Computed values

MgIn3SnP5 [Cm]; DD-r2SCANH with spin-orbit coupling; calculated band gap: 1.38 eV
LaInTi2O6 [Fm-3m]; HSE06; calculated band gap: 0.00 eV
Cd2InSbTe2 [Pmn2_1]; DD-r2SCANH with spin-orbit coupling; calculated band gap: 0.96 eV
Sr5Sb2O2 [Ima2]; G0W0 with spin-orbit coupling; calculated band gap: 2.37 eV
Li2ZnGeO4 [Pmn21]; GGA-PBEsol; calculated band gap: 3.13 eV
Os2VSi [Fm-3m]; HSE06; calculated band gap: 0.00 eV
HgCdSn2P4 [I-4]; HSE06; calculated band gap: 0.80 eV
KFeS2 [P2_1/c]; r²SCAN; calculated band gap: 1.25 eV; vs experiment: KFeS2 (C2/c): band gap = 0.35 eV
TlCu4TeSe2 [P4/mmm]; r²SCAN; calculated band gap: 0.00 eV
wurtzite AlAs; HSE06; calculated band gap: 2.40 eV; vs experiment: AlAs (F-43m): band gap = 2.2 eV (0 K)
BaSbSe2F [P21]; DD-r2SCANH with spin-orbit coupling; calculated band gap: 2.15 eV
SrSn2Sb2 [P-3m1]; r2SCAN+rVV10; calculated band gap: 0.00 eV
SrB2O3F2 [P31m]; HSE06; calculated band gap: 9.16 eV
Al4Ti3O12 [C2/m]; HSE06; calculated band gap: 4.16 eV
Tl2AsP [I-42d]; HSE06; calculated band gap: 0.00 eV
AgBSe2 [I-42d]; r2SCAN+rVV10; calculated band gap: 2.06 eV
K2SeS4 [C2/c]; HSE06; calculated band gap: 2.05 eV
VSbO5 [C2/c]; r2SCAN+rVV10; calculated band gap: 2.34 eV
NaIn4Se5 [I4/m]; r²SCAN; calculated band gap: 0.00 eV
Y3ScO6 [R-3]; HSE06; calculated band gap: 6.23 eV
Li5Si2B12 [Amm2]; HSE06; calculated band gap: 0.07 eV
CaB2O4 [P2_1]; HSE06; calculated band gap: 8.39 eV
Cs2Cd2Te3 [I4/m]; HSE06; calculated band gap: 2.11 eV
Na4ZnO3 [Cc]; DD-r2SCANH with spin-orbit coupling; calculated band gap: 4.38 eV
LaCdPO [P4/nmm]; HSE06; calculated band gap: 2.19 eV
Ba4Ti4(CN2)F22 [P-1]; r2SCANh; calculated band gap: 3.60 eV
NiCoO2 [P2_1/m]; r²SCAN; calculated band gap: 0.28 eV
YBeVO4 [Pnma]; HSE06; calculated band gap: 3.00 eV
ZnPd3O7 [Pnma]; HSE06; calculated band gap: 2.66 eV
chalcopyrite ZnSiAs2; DD-RSH-CAM with spin-orbit coupling; calculated band gap: 1.69 eV; vs experiment: band gap = 1.74 eV
Ta2Nb8O7 [P4/mmm]; r²SCAN; calculated band gap: 0.00 eV
Zr3TiTe4 [P-6m2]; r²SCAN; calculated band gap: 0.00 eV